First-principles data

At the DFT-PBE level, HfTi3O8 (Cm) (-1% biaxial strain in the (100) plane) (remark: doubtful) shows a direction-averaged hole mass mh (harmonic mean) of 5.491 m_e.
At the PW91 level, AlBN2 (P-6m2, no. 187) (remark: doubtful) shows a direction-averaged hole mass mh (harmonic mean) of 1.912 m_e.
According to PBE+D3(BJ), ZnSn3O4 (I4mm) (+2% uniaxial strain along [001]) has a direction-averaged hole mass mh (harmonic mean) of 1.147 m_e, a total energy per atom referenced to zero strain of 0.420 meV/atom and a uniaxial tensile stress (negative in compression) of 0.630 GPa.
According to DFT (LDA), ScSbO3 (R3m, no. 160) has a direction-averaged hole mass mh (harmonic mean) of 1.746 m_e.
According to DFT-PBEsol, AlGaAsSb (P3m1, no. 156) (remark: doubtful: the gap is so narrow that the bands may be inverted) has a direction-averaged hole mass mh (harmonic mean) of 0.126 m_e.
At the DFT-r2SCAN level, defect chalcopyrite Al2ZnSe4 ([001] axis strained by -3%, remaining dimensions unchanged) shows a direction-averaged hole mass mh (harmonic mean) of 0.457 m_e, a total energy per atom referenced to zero strain of 4.807 meV/atom and a uniaxial tensile stress (negative in compression) of -2.154 GPa.
According to DFT-r2SCAN, Cu5Li3O4 (C2, no. 5) has a direction-averaged hole mass mh (harmonic mean) of 1.095 m_e.
At the r2SCAN+rVV10 level, ZnKCO3F (P-6m2, no. 187) (constrained to the KCdCO3F lattice) (remark: doubtful) shows a direction-averaged hole mass mh (harmonic mean) of 2.638 m_e.
At the GLLB-SC level, LiF (Fm-3m, no. 225) (external pressure of 5 GPa) (remark: doubtful) shows a direction-averaged hole mass mh (harmonic mean) of 2.720 m_e.
According to DFT (LDA), ordered MoSe0.5Te1.5 (P3m1, no. 156) (+1.5% biaxial strain parallel to (0001)) has a direction-averaged hole mass mh (harmonic mean) of 1.373 m_e.
According to GLLB-SC, antiperovskite Ca3NSb (constrained to the Ca3NBi lattice) has a direction-averaged hole mass mh (harmonic mean) of 0.243 m_e.
At the DFT-r2SCAN level, LuNbO4 (P-4m2) (at 12 GPa) (remark: doubtful) shows a direction-averaged hole mass mh (harmonic mean) of 1.432 m_e.